cesium platinum mercury bromide Cs2PtHgBr6 in I4/mmm, (1 0 0) slab, 7.8 Å thick film by PBEsol -> CBM depth below vacuum 4.18 eV
strontium lanthanum copper selenide SrLaCuSe3 in P2_1/m, (0 1 0) slab, 6.2 Å thick film by HISS+SOC -> CBM depth below vacuum 2.92 eV
Al2SSe2 in I41md, P substituting for S, 1 in 6 by r2SCAN+rVV10 -> substitution energy 2.64 eV
CdHgS2 in P-4m2 by HSE06 -> calculated energy gap 1.14 eV